Q: What does GGA-PBEsol give for CuInO₂ [P4mm]?
A: The lattice constant a is 3.936 Å, the lattice constant c is 3.112 Å, the density is 7.244 g/cm³ and the mean distance to the nearest neighbour is 2.055 Å.

Task: estimate the GGA-PBEsol result for ZnCdGa₄O₈ [F-43m] (P = 2.5 GPa).
Answer: lattice constant a 8.465 Å, density 6.403 g/cm³, mean distance to the nearest neighbour 1.995 Å, shortest distance from Zn to its first shell of neighbours 2.005 Å, longest distance from Zn to its first shell of neighbours 2.005 Å and change in volume -1.344 %

Task: estimate the GGA-PBE result for Ni₂Cu₉In₉ [P2/m].
Answer: lattice constant a 7.310 Å, lattice constant b 4.361 Å, lattice constant c 10.66 Å and β of the conventional cell 90.50 °

Task: estimate the PBE+U result for Cr₂VO₅ [Cmcm].
Answer: lattice constant a 3.850 Å, lattice constant b 9.705 Å and lattice constant c 9.838 Å